First-principles data

## InGa5P3Bi3 (space group P3m1)
HSE06 results
calculated band gap: 0.00 eV

## VMo (space group #129)
HSE06 results
K_0: 247 GPa

## Sr2Pd2Mn2SiGe3 (space group C2)
PET-OMat-S (machine-learned potential) results
ΔH_f: -0.53 eV per atom

## K2NiF4-type Ba2ZrO4, external pressure of 12 GPa
LDA results
calculated band gap: 2.99 eV

## ordered LiBa0.5Sr0.5P (space group #164)
PBEsol on HSE06 bands + spin-orbit coupling results
300 K electron mobility averaged over x, y and z: 31.52 cm²/Vs
μ_e in the basal plane at 300 K: 41.97 cm²/Vs
μ_n (∥ c, T = 300 K): 10.61 cm²/Vs
p-type carrier mobility at 300 K (orientational average): 56.68 cm²/Vs
basal-plane μ_p at 300 K: 55.52 cm²/Vs
μ_h along c at 300 K: 58.99 cm²/Vs

## In4AsSb3 (space group R3m)
PBEsol results
calculated band gap: 0.00 eV

## MgZnS2 (space group P-4m2)
LAK results
remark: doubtful: it includes the strain energy of another functional's geometry
structural energy difference relative to the R3m form: -1.02 meV/atom

## TiRh7 (space group Fm-3m), +3% biaxial strain in the (001) plane
r2SCAN results
electronic density of states near the Fermi level (within about 0.2 eV): 0.918 states/eV per atom
strain energy E_s: 30.08 meV/atom
average in-plane normal stress (+ tensile, − compressive): 10.95 GPa